* Ru-Fe-Ni compound RuFe2Ni3 (P4/mmm, #123): r2SCAN near-Fermi-level density of states (DOS, window half-width ≈ 0.4 eV) 0.773 states/eV per atom, spin polarization P close to the Fermi level -26.84 %, highest spin moment of any atom 2.917 μ_B